Compound & Symmetry & Method & Bulk modulus B0 [GPa] \\
\hline
CeCmO4 & #166 & DFT-r2SCAN & 180 \\
LaO3 & #59 & r2SCAN+rVV10 & 106 \\
MnCoAs & F-43m & DFT-r2SCAN & 123 \\
NbKSe2 & #194 & r2SCAN+rVV10 & 67 \\
triclinic CaGe2O5 & - & r2SCAN+rVV10 & 143 \\
Ba2TiO4 (barium orthotitanate) & #42 & DFT-r2SCAN & 95 \\
Mo2O11P2 & #42 & DFT-r2SCAN & 101 \\
Rb10Ag3O4 & R-3m & r2SCAN+rVV10 & 21 \\
CsGeTe2 & #14 & r2SCAN+rVV10 & 11 \\
RuLuSi3 & #10 & DFT-r2SCAN & 129 \\
Ti2Cs6O7 & #14 & DFT-r2SCAN & 33 \\
BaCsSb & #194 & DFT-r2SCAN & 23 \\